reactant complex of the gas-phase abstraction Ru(Me-amd)2(CO)2 + CH3 → Ru(CH3NC(CH2)NCH3)(Me-amd)(CO)2 + CH4, doublet; Me-amd: N,N'-dimethylacetamidinate / PBE0-D3(BJ)//ωB97X-D3(BJ) (remark: not checked against measurements) / relative enthalpy ΔH at 298 K (isolated reactants taken as zero) -5.5 kJ mol⁻¹
Si–Si bond cleavage in the silicon cluster model SiH(SiH₃)(OH)-SiH₃ by OH⁻ in the presence of N(CH₃)₄⁺ in aqueous solution, associative reaction path, 1 M etchant as a preformed complex, 3 added explicit waters / ωB97M-V/SMD//B3LYP-D4 (remark: this method missed its lab check) / E_elec(PC) rel. to isolated reactants -169.4 kJ mol⁻¹
α-quartz SiO2 (P3221), Hg on Si's site, charge -1, spin 1/2, about C2 symmetry, nucleus: O with 2 Si at 1.62 to 1.63 Å, 4.41 Å from the atom with the most spin, mean of 2 alike / hybrid DFT (HSE06) / ¹⁷O HFC principal value A_ii (lowest in magnitude) 1.89 MHz / oxygen-17 hyperfine interaction tensor eigenvalue with the middle absolute value 1.93 MHz / largest-magnitude principal value of the ¹⁷O hyperfine tensor -5.60 MHz / core spin-polarisation contribution to A_iso(¹⁷O) 2.02 MHz
a-In–Ga–Zn–O with cation ratio In:Ga:Zn = 1:3:6, Zn atom (with a share of the trapped electrons; neighbours O at 1.89, 2.04 and 2.14 Å; nearest metal Zn at 2.39 Å; 3.36 Å from the defect) at interstitial H (charge -1; as a hydroxyl; nearest metals Zn at 2.2 Å, Zn at 2.4 Å, Ga at 2.4 Å, Zn at 2.7 Å and Zn at 2.8 Å) / LAK on r2SCAN geometries (remark: such values missed their lab check; a learned potential made the glass; metals trap two of the electrons, and in HSE06 such forms are almost never as stable as charge +1; includes a lasting rearrangement of the glass; the sign means little, as η is near 1) / ⁶⁷Zn C_Q -23.8 MHz / η (EFG) 0.93
clean monoclinic HfO₂(001) slab, Si atom (bonded to 4 O, and to O of the surface) of intact adsorbed Si(OEt)4, θ = 0.95 nm⁻² / r2SCAN ΔSCF on r2SCAN+rVV10 geometries (remark: not checked against measurements; the surface is metastable, as it has a lower form; partly dissociated, with a bond stretched by over 18%; at best metastable, as a reacted form is lower) / core-level Si 2p3/2 binding-energy shift (relative to Si bonded to 4 O in gaseous Si(OEt)4) 0.59 eV / initial-state part of the Si 2p3/2 shift (relative to Si bonded to 4 O in gaseous Si(OEt)4) 1.90 eV / final-state (screening) part of the Si 2p3/2 shift (relative to Si bonded to 4 O in gaseous Si(OEt)4) -1.31 eV
scandium-doped Hf₀.₅Zr₀.₅O₂ in the polar Pca2_1 phase, Sc on 12.5% of cation sites with compensating V_O on 3.12% of O sites, epitaxially strained to the (001) plane of the polar phase at -2% biaxial strain, in its own lowest-energy orientation, single Hf₁₄Zr₁₄Sc₄O₆₂ SQS / DFT (LDA) (remark: not checked against measurements; the polar phase is strongly distorted) / total energy relative to the ferroelectric orthorhombic (Pca2_1) film -25.0 meV per formula unit
unpassivated Ta(110) surface, reaction C5H5* → C5H4* + H* (ligand's decomposition on a metal; following CpH → C5H5* + H), surface cell area 1.23 nm² / r2SCAN+rVV10 / Bader charge on the reacting H atom in the transition state -0.14 e
Hf(CH3O)(MeCp)2(CH3)(NH) adsorbed on Hf/N-terminated HfN(100) / RPBE//rev-vdW-DF2 (remark: the same calculation in rev-vdW-DF2 missed its lab check; some starts fell apart, so it may be short-lived) / E_form (ref. Hf(s), CH₄(g), H₂O(g), NH₃(g), H₂(g)) 13.33 eV
Re at the Σ3 (111)[1-10] symmetric tilt grain boundary in bcc W, one solute atom per 0.70 nm² / DFT (PBEsol) (remark: the same calculation in r2SCAN missed its lab check) / solute binding energy at the most stable site relative to a substitutional site in bulk W, negative if bound -0.71 eV
a-In–Ga–Zn–O with cation ratio In:Ga:Zn = 5:1:6, In atom (bonded to 6 O; 3.61 Å from the defect) at an O vacancy holding one H (charge -1; as H on metal; the missing O was bonded to 1 In and 2 Zn; nearest metals Zn at 1.9 Å, Zn at 2.0 Å, In at 2.4 Å, In at 2.7 Å and Zn at 2.8 Å) / HSE06 on r2SCAN geometries (remark: such values missed their lab check, which had only other elements; a learned potential made the glass; metals trap two of the electrons, and in HSE06 such forms are almost never as stable as charge +1) / ¹¹⁵In NQCC (C_Q) -91 MHz
the aqueous oxidation of the Si-Si bond of Si(SiH3)F2-SiH3 (a cluster model of silicon) by H2O2, 6 further explicit waters, etchant at 1 mol/L, multistep oxidation / PBE0-D3(BJ)/SMD//B3LYP-D4 (remark: this method missed its lab check) / Gibbs energy change ΔG for forming the prereaction complex from the separated reactants at 25 °C 28.7 kJ mol⁻¹ / Gibbs free energy of the intermediate (adduct) relative to the separated reactants at 25 °C 29.1 kJ mol⁻¹ / relative free energy ΔG of transition state 2 (2 H transfers accompanying Si–O formation and rupture of Si–Si and O–O) at 25 °C with the separated reactants taken as zero 49.7 kJ mol⁻¹ / product-complex free energy at 25 °C, referenced to the free reactants -498.2 kJ mol⁻¹
otherwise clean InAs(110) surface, reaction AsH3(g) + CH3* → AsH2* + CH4(g) (exchange with a surface group; the molecule's H atom bonds to the surface group's C atom, and the rest of the molecule stays on the surface) at a surface In atom, neighbouring As atom carrying H, lateral cell area 1.57 nm² / ωB97M-V//r2SCAN+rVV10 (remark: not checked against measurements) / barrier height referenced to the adsorbed state 1.14 eV / energy of the transition state above the separated reactants 0.46 eV / barrier for the back reaction of the adsorbed products 1.84 eV
Si₃N₄(10-10) (β phase, NH₂: 4.5 nm⁻², NH: 4.5 nm⁻²), surface N atom (bonded to 2 H, and to O of the adsorbate; donating an H bond to N; 0.6 Å above the adsorbate-free surface's top heavy atom) beside reacted O3 (split into H2NO (with NH2 from the slab, with no bond to the surface) and O2 (on Si)), θ = 0.76 nm⁻² / PBEsol ΔSCF on r2SCAN+rVV10 geometries (remark: its lab check passed, but had no case like this; other products may be lower; less sure, as electrons probably drifted into a level that the hole pulls down) / N 1s core-level binding energy (CLBE, from the surface's pre-adsorption vacuum level, aligned to one measured peak) 405.08 eV / N 1s core-level shift with respect to the substrate line 3.61 eV
AlN (P63mc), cleavage through a sheet of Zn on Al sites in the (10-10) plane, wurtzite structure, 1.62 Zn per nm² or 1 per 4 primitive cells of the plane, neutral cell, cut between atomic planes 1.79 Å apart, with Al and N outermost on both sides / DFT (r2SCAN) / rigid decohesion energy at an opening of 0.25 Å 0.550 J/m² / rigid decohesion energy at an opening of 0.45 Å 1.352 J/m² / rigid decohesion energy at an opening of 0.65 Å 2.177 J/m² / rigid decohesion energy at an opening of 0.9 Å 3.083 J/m² / rigid decohesion energy at an opening of 1.4 Å 4.320 J/m² / rigid decohesion energy at an opening of 2.2 Å 5.168 J/m²
amorphous Ga-Zn-O with Ga:Zn = 1:1, Zn atom (bonded to 4 O; 3.74 Å from the defect) at interstitial H (charge -1; as a hydroxyl; nearest metals Zn at 2.4 Å, Zn at 2.5 Å, Ga at 2.6 Å, Ga at 2.8 Å and Zn at 3.0 Å) / HSE06 on r2SCAN geometries (remark: such values missed their lab check; a learned potential made the glass; metals trap two of the electrons; includes a lasting rearrangement of the glass) / ⁶⁷Zn C_Q 17.1 MHz
structurally distorted (100)-oriented cubic TaN with a bare surface, surface Ta atom (bonded to 5 N, and to Sn of the adsorbate; 0.7 Å below the adsorbate-free surface's top heavy atom) beside reacted Sn(NMe2)4 (split into C6H18N3Sn (on Ta) and C2H6N (on Ta)), θ = 0.65 nm⁻² / r2SCAN ΔSCF on r2SCAN+rVV10 geometries (remark: its lab check passed, but had no case like this; the thin slab distorts; the surface is metastable, as it has a lower form; the slab is probably too thin, so it may be 0.4 eV off; other products may be lower) / Ta 4f7/2 core-level shift with respect to the substrate line -0.24 eV / initial-state contribution to the substrate-referenced tantalum 4f7/2 binding-energy shift -0.37 eV / final-state contribution to the Ta 4f7/2 core-level shift relative to the substrate peak 0.13 eV
initially bare anatase TiO2(001), after adsorbing 7.0 HCl per nm², 1.28 nm² cell / r2SCAN+rVV10 (remark: a rebuilt layer, which a real surface needn't reach; from a provisional projection; the starting surface has a lower form) / ICOHP(H-O), mean for added H bonded to 1 O -8.91 eV / mean H-O bond order (ICOBI) for added H bonded to 1 O 0.72
ZnF₂(110) plus one ZnF₂ unit, ligand transfer F* + SiCl4 → Cl* + SiFCl3, which hands Cl to the added Zn atom (originally bonded to 5 F), surface unit cell of 1.65 nm² / r2SCAN+rVV10 (remark: this method missed its lab check on barriers; a barrierless path may exist) / E(TS) − E(adsorbed state) 0.17 eV / ΔE_TS (relative to the separated reactants) -0.64 eV / E_TS − E_products(ads) 0.74 eV
bare bixbyite In2O3(111), surface O atom (bonded to H and 3 In; 0.1 Å above the adsorbate-free surface's top heavy atom) beside reacted HCOOH (split into CHO2 (on In) and H (on O)), coverage 0.56 per nm² / r2SCAN ΔSCF on r2SCAN+rVV10 geometries (remark: other products may be lower) / O 1s core-level binding energy (CLBE, from the surface's pre-adsorption vacuum level, aligned to one measured peak) 537.05 eV / O 1s core-level shift with respect to the substrate line 2.11 eV / initial-state contribution to the substrate-referenced oxygen 1s binding-energy shift 0.91 eV / final-state contribution to the O 1s core-level shift relative to the substrate peak 1.20 eV
C (Fd-3m), Hf on C's site, charge +1, spin 1/2, about Cs symmetry, nucleus: Hf with 12 C at 1.89 to 2.66 Å, part of the defect, 1.89 Å from the atom with the most spin / DD-PBE0 on HSE06 geometries / ∫(ρ↑ − ρ↓) dV over the atom's Voronoi cell 0.135 electrons
the aqueous cleavage of the Si-H bond of Si(CH3)3-H (a cluster model of hydrogen-rich SiC or SiCO) by water, 3 further explicit waters, in pure water, direct path with no adduct / PBE0-D3(BJ)/SMD//B3LYP-D4 (remark: this method missed its lab check) / ΔG‡(25 °C, largest rise from reactants or any earlier minimum) 160.5 kJ mol⁻¹ / log₁₀(k_TST/s⁻¹) per bond (pure H₂O, 25 °C) -15.3
gas-phase dissociation AsH(OiPr)2⁺ → As(OiPr)2⁺ + H / ωB97M-V//ωB97X-D3(BJ) (remark: not checked against measurements) / energy of dissociation at 0 K 0.88 eV
zinc-blende indium phosphide (F-43m, No. 216), Si-vacancy pair (SiIn–VP), charge +1, spin 1/2, about Cs symmetry, nucleus: In with 4 P at 2.54 to 2.61 Å, 4.03 Å from the atom with the most spin, mean of 2 alike / DD-PBE0 on HSE06 geometries / ∫(ρ↑ − ρ↓) dV over the atom's Voronoi cell 0.028 electrons
a-In–Ga–Zn–O with cation ratio In:Ga:Zn = 1:2:1, In atom (bonded to 5 O; 2.61 Å from the defect) at interstitial H (charge +1; as a hydroxyl; nearest metals Zn at 2.4 Å, Ga at 2.4 Å, In at 2.6 Å, In at 2.6 Å and In at 2.7 Å) / HSE06 on r2SCAN geometries (remark: such values missed their lab check, which had only other elements; a learned potential made the glass) / ¹¹⁵In NQCC (C_Q) -168 MHz
amorphous Ga-Zn oxide (Ga:Zn = 5:1), Ga atom (bonded to 4 O; 3.08 Å from the defect) at an O vacancy (charge 0; the missing O was bonded to 2 Ga and 1 Zn; nearest metals Ga at 1.2 Å, Ga at 1.6 Å, Zn at 2.5 Å, Ga at 3.1 Å and Ga at 3.3 Å) / DFT (r2SCAN) (remark: not checked against measurements; a learned potential made the glass; with the core hole its sign may differ) / Ga 1s binding energy shift in the initial-state approximation, relative to the Ga mean in the pristine film -0.12 eV / initial-state contribution to the Ga 1s binding energy shift, referenced to the same atom with no defect present -0.15 eV
F at the Σ5 (210)[001] symmetric tilt grain boundary in fcc Au, substituting for Au 1.4 Å from the boundary plane, one solute atom per 0.76 nm² / DFT (r2SCAN) (remark: this method missed its lab check) / energy of the segregated solute minus that of the solute on a substitutional site in bulk Au -0.13 eV
2H-tungsten diselenide, Re substitutional on W (ReW), net magnetization 0 μB (q = +1), 1 μB (q = 0) / HISS / ΔQ (+1/0) 3.51 amu^½ Å / max. atomic displacement, +1/0 0.17 Å
Mg,Mo-codoped polar orthorhombic ZrO₂ (Pca2₁) with 3.12% Mg and 3.12% Mo on the cation sites, zero pressure, single Zr₃₀MgMoO₆₄ SQS realization, lowest switching path found with all atoms free to move independently, 32 f.u. / DFT (r2SCAN) (remark: not checked against measurements) / transition-state energy for polarization switching, relative to the initial polar state 18.1 meV per formula unit
a-In–Ga–Zn–O with cation ratio In:Ga:Zn = 1:1:2, O atom (bonded to 2 In and 2 Zn; 3.05 Å from the defect) at an O vacancy holding one H (charge -1; as H on metal; the missing O was bonded to 1 In, 1 Ga and 2 Zn; nearest metals In at 1.7 Å, Zn at 2.1 Å, Zn at 2.2 Å, Ga at 2.6 Å and Ga at 3.5 Å) / LAK on r2SCAN geometries (remark: such values missed their lab check; a learned potential made the glass; metals trap two of the electrons, and in HSE06 such forms are almost never as stable as charge +1) / ¹⁷O C_Q 1.58 MHz
wurtzite ZnO (P63mc), P on O's site, net spin 0 μB at charge +5 and 1 μB at charge +4, in a metastable form at charge +5 / DFT (r2SCAN) (remark: it has rearranged away from the named sites; the same atoms are lower as another defect; one charge is never the lowest (negative U); an unsure charge correction; such values missed their lab check) / relaxation energy in charge state +5, from the equilibrium geometry of charge state +4 1.12 eV / Huang–Rhys factor on the q = +5 potential energy surface, starting from the q = +4 structure 69 / ħω_eff, charge state q = +5, along the +5/+4 configuration coordinate 14 meV / ħω_eff, charge state q = +4, along the +5/+4 configuration coordinate 15 meV
Ir(111)-(2×2) with 0.25 ML of O in fcc sites, Si atom (bonded to O and 3 C) of intact adsorbed SiMe3(OH), θ = 0.98 nm⁻² / RPBE ΔSCF on r2SCAN+rVV10 geometries (remark: not checked against measurements) / core-level Si 2p3/2 binding-energy shift (relative to Si bonded to O and 3 C in gaseous SiMe3(OH), after adding the adsorbate-free surface's work function) -0.06 eV
acid dissociation [Sc(C₆H₅O₇)(H₂O)₄] ⇌ [Sc(C₆H₅O₇)(OH)(H₂O)₃]⁻ + H⁺ in water, ligand, in any protonation state: citrate / ωB97M-V/C-PCM//B3LYP-D4 with no outer waters and a literature proton hydration energy (remark: the same calculation in ωB97M-V/SMD missed its lab check) / pKa value at 25 °C 6.8